reaction CoH(PF3)4* → CoH(PF3)3* + PF3* on Co/Si-terminated CoSi(100) precovered with 2.6 PF3 per nm², 1.56 nm² cell
functional: rev-vdW-DF2
remark: an earlier saddle may be higher
Co-F distance in the transition state (breaking bond): 3.23 Å
magnitude of the transition state's imaginary frequency (rigid slab): 49 cm-1
net Bader charge on the adsorbate in the transition state: -0.81 e
zero-point correction to the forward barrier: -0.10 eV

SiH2I2* → SiHI2* + H* on Si-terminated C54-TiSi2(111) (8.8 preadsorbed Si/nm²), 1.36 nm² cell
functional: optB88-vdW//rev-vdW-DF2
remark: the same calculation in rev-vdW-DF2 missed its lab check on clean surfaces' barriers
activation barrier from the adsorbed reactant: 0.86 eV
reverse activation barrier from the separately adsorbed products: 1.44 eV
energy of the transition state relative to the gas-phase reactant: 0.21 eV

CCC adsorbed on Co/Si-terminated CoSi2(110)
functional: rev-vdW-DF2
net Bader charge on the adsorbate: -1.78 e
work function change on adsorption (one adsorbate per 1.21 nm²): 0.11 eV
highest harmonic wavenumber of the adsorbate: 1674 cm-1

subsurface interstitial H under the ferromagnetic Ni(111) surface, 2.1 H atoms/nm², most stable site 2.15 to 4.3 Å deep
functional: RPBE on rescaled rev-vdW-DF2 geometries
absorption energy (H taken from gaseous ½ H2, negative if exothermic): 0.28 eV

aqueous-phase scission of the cadmium–selenium bond in Cd(OH)(H2O)2-SeH (a molecular model for CdSe) by H3PO4, 3 further explicit waters, etchant at 1 mol/L, direct path with no adduct
functional: B3LYP-D4/C-PCM
remark: this method missed its lab check; the metal has fewer neighbors than in many solids, so may react far more easily than its film; the metal may hold too few waters; ωB97M-V's barriers on metals are below measured ones
Gibbs energy rise at 25 °C (between the two points that set ωB97M-V's barrier): 62.3 kJ/mol

the product complex of the gas-phase abstraction Ni(tmeda)Cl2 + O → Ni(CH3N(CH3)CH2CHN(CH3)CH3)Cl2 + OH, triplet; tmeda: tetramethylethylenediamine
functional: PW6B95-D3(BJ)//ωB97X-D3(BJ)
remark: not checked against measurements
enthalpy at 298 K relative to the separated reactants: -293.5 kJ/mol

N-covered Ir(100) at a coverage of 0.9 N atoms/nm², starting from the clean surface, removal of one surface atom as Ir(g), 1.18 nm² cell
functional: RPBE//r²SCAN+rVV10
remark: not checked against measurements; an upper bound
removal energy (at the easiest site found, with any ligands taken from the surface): 6.66 eV

low-cristobalite SiO2(101) carrying 4.9 NH2 per 100 Å², reaction N-H* + SiH2(NEt2)2 → N-SiH2(NEt2)* + HNEt2 (first ligand exchange), 1.63 nm² cell
functional: r²SCAN+rVV10
remark: the surface is metastable, as it has a lower form
zero-point correction to the activation barrier (from the adsorbed state): -0.05 eV
zero-point correction to the transition-state energy (relative to the separated reactants): -0.03 eV
zero-point correction to the adsorption energy before reaction: 0.01 eV
zero-point correction to the reaction energy (from the separated reactants to the separated products): 0.01 eV

the reactant complex of the gas-phase protolysis In(CH3)2(NH2) + NH3 → In(CH3)(NH2)2 + CH4, singlet
functional: PW6B95-D3(BJ)//ωB97X-D3(BJ)
remark: not checked against measurements
enthalpy at 298 K relative to the separated reactants: -55.8 kJ/mol

non-crystalline In-Zn oxide of metal composition In:Zn = 1:2, O atom (neighbours Zn at 1.94 Å (which has 4 O), Zn at 2.06 Å (4 O), Zn at 2.07 Å (4 O), In at 2.19 Å (5 O); 1.76 Å from the defect) at an O vacancy holding one H (charge +1; as H on metal; the missing O was bonded to 2 In and 2 Zn; nearest metals Zn at 1.9 Å, In at 2.0 Å, Zn at 2.3 Å, In at 2.4 Å and Zn at 3.3 Å)
functional: r2SCAN
remark: such values missed their lab check; a learned potential made the glass; the sign means little, as η is near 1
quadrupole coupling C_Q of ¹⁷O: 2.35 MHz
field-gradient asymmetry η: 0.91

wurtzite GaN (space group P63mc), Ca on Ga's site next to a vacancy of N, charge 0
functional: r2SCAN
remark: the vacancy's electrons may be shared out unevenly
Bader charge of N (mean over 2 atoms 3.7 Å from the defect's centre): -1.60 e

α-Al2O3 (space group R-3c, rhombohedral), Cr_{Al} center, charge -1, 4 unpaired electrons, no free-carrier scattering, 1e20 defects/cm³, averaged over directions
functional: r²SCAN + T-matrix and Boltzmann transport
remark: this method missed its lab check on dopants that give free carriers; the defect's scattering is probably a little low; leaves out scattering by the defect's spin or reorientation
lattice thermal conductivity at 300 K (with only the defect's force-constant change): 30.8 W/(m K)

zircon (ZrSiO4), (V_{O}–La_{Zr}) defect complex, charge 0, spin 1/2, about Cs symmetry
functional: HSE06
remark: this charge is never the stable one
net spin on all the La atoms: 0.07 electrons
net spin on all the O atoms: 0.31 electrons
net spin on all the Si atoms: 0.55 electrons
net spin on all the Zr atoms: 0.07 electrons

NiCl2* ⟶ NiCl* + Cl* on a 8.7 nm⁻² Cl-precovered, Si-terminated NiSi2(111) surface, 1.15 nm² cell
functional: r²SCAN+rVV10//rev-vdW-DF2
remark: the same calculation in rev-vdW-DF2 missed its lab check on clean surfaces' barriers; the saddle has no imaginary mode on a rigid slab; the surface itself rearranges; any barrier to entering the layer is left out
energy of the transition state relative to the gas-phase reactant: 0.23 eV

W (space group Im-3m), (411) surface, unreconstructed, vicinal to (211)
functional: RPBE on rescaled PBEsol geometries
remark: not checked against measurements
work function: 3.89 eV
experimental value: work function 4.4 eV ((411) face, 298 K, recrystallized drawn wire, thermionic electron beam)

amorphous In-Ga oxide (In:Ga = 2:1), In atom (bonded to 5 O at 2.06 to 2.24 Å) (the lower in coupling of 2 such), defect-free, quenched sample 4
functional: r²SCAN with semicore states
remark: such values missed their lab check, which had only other elements; a learned potential made the glass
quadrupole coupling C_Q of ¹¹⁵In: -208 MHz

hydroxylated bixbyite Y2O3(111), with 3.1 bridging OH per nm², reaction O-H* + Y(EtCp)3 → O-Y(EtCp)2* + EtCpH (first ligand exchange), 1.94 nm² cell
functional: r²SCAN+rVV10
remark: this method missed its lab check on barriers
transition-state energy (relative to the separated reactants): -0.88 eV
reverse barrier (from the adsorbed products): 0.59 eV

Ti2N (space group P42/mnm, tetragonal), S at a vacancy trap on the Ti sublattice, S next to 5 Ti and 4 N
functional: r2SCAN
remark: rough, from a coarse k-mesh
relaxation volume: 6.0 Å³

niobium interstitial in amorphous Ta50N32O18, relaxed from the largest voids, mean over sites
functional: RPBE on r²SCAN geometries
remark: not checked against measurements; a learned potential made the glass; the glass settled further at some sites
solution energy (against bulk Nb): 0.77 eV

O(Hf)2 dangling-bond defect near the a-HfO2/ML-WS2 interface, 1.2 Å into the amorphous HfO2 from interface 1, total charge 0, reaction: O-H + H′2 → O-H′ + HH′
functional: RPBE + transition-state theory with a kT/h prefactor
remark: one path at one site in one model; not checked against measurements
log10 of the zero-point-corrected forward rate per second (at 125 °C): -3.0
log10 of the zero-point-corrected forward rate per second (at 400 °C): 3.8
log10 of the zero-point-corrected reverse rate per second (at 125 °C): -3.0
log10 of the zero-point-corrected reverse rate per second (at 400 °C): 3.8

hydroxylated monoclinic ZrO2(-111), with 4.5 bridging OH per nm², reaction O-Zr(NMe2)3* → O-ZrH(NMe2)2* + MeN=CH2 (β-hydride elimination; following O-H* + Zr(NMe2)4 → O-Zr(NMe2)3* + HNMe2; the grafted Zr is bonded to two O of the surface), 1.33 nm² cell
functional: r²SCAN+rVV10
remark: not checked against measurements
reaction energy (to the separated products): 2.54 eV
reaction energy (to the separated products, at the best site found): 2.29 eV
reaction energy (to the adsorbed products, before desorption): 1.70 eV
desorption energy of the gaseous product: 0.84 eV

the gas-phase dissociative ionization e⁻ + Cr(C6H6)(CO)2 → Cr(C6H6)(CO)⁺ + CO + 2 e⁻
functional: PBE0-D3(BJ)//ωB97X-D3(BJ)
remark: not checked against measurements; a ground state's spin is unsure
thermochemical threshold energy at 0 K: 6.79 eV

ZB GaAs, (V_{As}–Mg_{Ga}) defect complex, charge -2, atom: Ga with 3 As at 2.51 to 2.63 Å and 1 Mg at 2.89 Å, 2.0 Å from the defect
functional: r²SCAN ΔSCF
remark: such values missed their lab check, which had only other elements; one k-point can split like atoms by about 0.3 eV
core-level Ga 2p binding-energy shift (relative to the perfect crystal): -1.14 eV
initial-state part of the Ga 2p shift (relative to the perfect crystal): -1.09 eV
final-state (screening) part of the Ga 2p shift (relative to the perfect crystal): -0.05 eV

H2 adsorbed on Al/Rh-terminated RhAl(110) precovered with 8.9 CH3 per nm², 1.01 nm² cell
functional: RPBE//rev-vdW-DF2
remark: the same calculation in rev-vdW-DF2 missed its lab check on clean surfaces; it may split as it lands; it binds differently on the clean surface
change in adsorption energy from the clean surface (positive if weaker): 0.32 eV